First-principles data

hexagonal ditantalum nitride [No. 162] was studied in DFT-PBEsol, where its average volume per atom equals 13 Å3/atom.
GeLi₂Te₂ [No. 164] was studied in r2SCAN+rVV10, where its density equals 4.67 g/cm³, its ΔE vs. competing phases equals 98 meV per atom and its cohesive energy of the solid equals 3.10 eV/atom.
Na₄O₁₂Ti₅ [No. 147] was studied in DFT-r2SCAN, where its formation energy per atom equals -3.0 eV/atom.
Ca₄Ga₃Si₅ [No. 25] was studied in DFT-r2SCAN, where its density equals 3.34 g/cm³, its ΔE vs. competing phases equals 24 meV per atom, its cohesive energy of the solid equals 3.83 eV/atom and its total density of states (TDOS) at EF equals 0.33 per eV per atom.
Within r2SCAN+rVV10, As₂BKNa₂ [No. 139] is found to have a density of 2.48 g/cm³ and a cohesive energy of the solid of 3.00 eV/atom.
O₁₂Rb₄Re₂W [No. 147] was studied in DFT-r2SCAN, where its formation energy per atom equals -2.1 eV/atom.
sodium hexafluoroarsenate [No. 201] was studied in r2SCAN+rVV10, where its density equals 3.15 g/cm³, its ΔE vs. competing phases equals 11 meV per atom and its cohesive energy of the solid equals 3.80 eV/atom.
Within r2SCAN+rVV10, BHY [No. 63] is found to have an integrated solar absorptance A_sol of an optically flat surface of 55 %, a −ε1/ε2 at 633 nm of 0.00, a reflectivity R(λ = 633 nm) of 32 %, a visible light transmittance of a film 10 nm thick of 63 %, a variation of reflectance R with polarisation at 633 nm of 28 points and an Ep,mid/Ep,max of the three principal plasma energies of 0.60.
H₄PtSr [No. 123] was studied in r2SCAN with independent particles and r2SCAN's gap, where absorption reaches 1 per μm (remark: by direct transitions alone, 0.26 eV above the indirect gap), where its photon energy at α = 1 × 10⁴ cm⁻¹ equals 0.51 eV.
In the lab, NaOH(H2O) (Pbca) shows a density of 1710 kg/m³. Within PBE0, NaOH·H2O [Cc] is found to have a computed lowest direct bandgap of 6.45 eV and a density of 1.60 g/cm³.
Within r2SCAN+rVV10, ordered Ba₀.₅Ca₀.₅Cl₄ [No. 2] is found to have a magnetic moment per atom of 0.0 Bohr magnetons per atom.
Within the Wannier-Mott model (on r2SCAN's masses and permittivity), AsBr₃Hg₃ [No. 164] is found to have a Wannier-Mott exciton radius of 24.6 Å and an exciton binding energy in the hydrogenic Wannier model of 0.044 eV.
Within DFT-HSE06, Ba₂O₆PbTe [No. 148] is found to have a computed bandgap of 3.2 eV.
Within DFT-r2SCAN, WC-type molybdenum phosphide is found to have an electron-phonon resistivity at 300 K of 11 micro-ohm cm.
AcS3 [P63/m] was studied in DFT-r2SCAN, where its average volume per atom equals 34 Å3/atom.
ordered Mg₀.₅Cd₀.₅SnP₂ [No. 121] was studied in DFT-r2SCAN, where its density equals 4.11 g/cm³, its ΔE vs. competing phases equals 20 meV per atom and its cohesive energy of the solid equals 3.13 eV/atom.